Computed values

formula, symmetry, method, remark, result
NiCoTe4, P2/m, r2SCAN, -, largest site-resolved magnetic moment 1.34 μ_B; Js 0.15 T; magnitude of the spin polarization at the Fermi level 19 %; ferromagnetic stabilization energy relative to the lowest competing magnetic order 15 meV per magnetic atom
Ag7Hg4AlSn3TcTe8Se8, P1, r2SCAN+rVV10, -, largest site-resolved magnetic moment 0.80 μ_B; Js 0.01 T
ScTiSb, P4/nmm, r2SCAN, -, largest site-resolved magnetic moment 0.67 μ_B; Js 0.00 T; magnitude of the spin polarization at the Fermi level 0.00 %; ferromagnetic stabilization energy relative to the lowest competing magnetic order -17 meV per magnetic atom
Mn3Re2O10, R-3m, r2SCAN+rVV10, -, largest site-resolved magnetic moment 3.72 μ_B; Js 0.00 T; ferromagnetic stabilization energy relative to the lowest competing magnetic order -92 meV per magnetic atom
MnTa2F12, R-3, optB86b-vdW, the magnetic order is undecided, largest site-resolved magnetic moment 4.20 μ_B; Js 0.27 T; ferromagnetic stabilization energy relative to the lowest competing magnetic order -1 meV per magnetic atom
Ir2Ga2Al, I4/mmm, r2SCAN, the magnetic order is undecided, largest site-resolved magnetic moment 0.37 μ_B; Js 0.13 T; magnitude of the spin polarization at the Fermi level 27 %; ferromagnetic stabilization energy relative to the lowest competing magnetic order 0.0 meV per magnetic atom
Li2MgMnSc2O6, Fddd, r2SCAN+U, -, largest site-resolved magnetic moment 4.22 μ_B; Js 0.00 T; ferromagnetic stabilization energy relative to the lowest competing magnetic order -2 meV per magnetic atom
Y12Ga3O5, Ia-3d, r2SCAN, -, largest site-resolved magnetic moment 0.09 μ_B; Js 0.00 T; magnitude of the spin polarization at the Fermi level 0.00 %